{"compound": "Sc3GeS2", "space_group": "Immm", "system": "(105) surface", "method": "DFT (r2SCAN)", "work function φ [eV]": 3.18}
{"compound": "Nb2WB2", "space_group": "P4/mbm", "system": "(301) surface", "method": "DFT (r2SCAN)", "work function φ [eV]": 4.19}